Computed values

Task: estimate the PBEsol result for orthorhombic AgBaSSe2Y [#63].
Answer: vt (polycrystal) 2.321 km/s and Debye temperature from elastic constants 263.2 K

Task: estimate the PET-MAD-S 1.6 (machine-learned potential) result for triclinic AlGaIn2Se2Te2 [#1].
Answer: vt (polycrystal) 1.522 km/s and Debye temperature from elastic constants 162.0 K

Q: What does PET-MAD-S 1.6 (machine-learned potential) give for tetragonal Ni4O3Se [#121]?
A: The vt (polycrystal) is 2.336 km/s and the Debye temperature from elastic constants is 348.1 K.

Q: What does r²SCAN give for orthorhombic AsEu2P3Rh4 [#38]?
A: The vt (polycrystal) is 2.729 km/s and the Debye temperature from elastic constants is 355.4 K.

Task: estimate the MACE-MPA-0 (machine-learned potential) result for Ba2Zn3CdO6 [C2].
Answer: vt (polycrystal) 2.525 km/s and Debye temperature from elastic constants 342.3 K

Q: What does PBEsol give for orthorhombic Ca2HgSSe2 [#36]?
A: The vt (polycrystal) is 1.515 km/s and the Debye temperature from elastic constants is 166.4 K.

Task: estimate the PBEsol result for monoclinic CaCsRbSe4Th [#10].
Answer: vt (polycrystal) 1.945 km/s and Debye temperature from elastic constants 201.8 K

Q: What does GFN1-xTB (tight binding) give for tetragonal ordered Sn0.2Si0.8C [#119]?
A: The vt (polycrystal) is 5.372 km/s and the Debye temperature from elastic constants is 782.8 K.

Q: What does PBEsol give for monoclinic BaSc2SrTe6 [#8]?
A: The vt (polycrystal) is 1.490 km/s and the Debye temperature from elastic constants is 150.6 K.

Q: What does PBEsol give for monoclinic silver metasilicate (Ag2SiO3) [#14]?
A: The vt (polycrystal) is 1.841 km/s and the Debye temperature from elastic constants is 259.0 K.

Q: What does MACE-MPA-0 (machine-learned potential) give for Ru2Co2Ni [P2/m]?
A: The vt (polycrystal) is 3.575 km/s and the Debye temperature from elastic constants is 511.2 K.

Q: What does PBEsol give for orthorhombic AsBa2Ge2PRu4 [#38]?
A: The vt (polycrystal) is 2.585 km/s and the Debye temperature from elastic constants is 314.0 K.

Task: estimate the PBEsol result for monoclinic Cs2F2H4KNa3 [#5].
Answer: vt (polycrystal) 1.948 km/s and Debye temperature from elastic constants 238.3 K

Task: estimate the PBEsol result for monoclinic GaLaOSSe [#11].
Answer: vt (polycrystal) 2.530 km/s and Debye temperature from elastic constants 316.0 K

Q: What does PBEsol give for monoclinic KSbSe2 [#15]?
A: The vt (polycrystal) is 1.385 km/s and the Debye temperature from elastic constants is 144.7 K.

Q: What does PET-OMAD-S (machine-learned potential) give for monoclinic AsSb3Sn4Sr2 [#8]?
A: The vt (polycrystal) is 2.070 km/s and the Debye temperature from elastic constants is 218.8 K.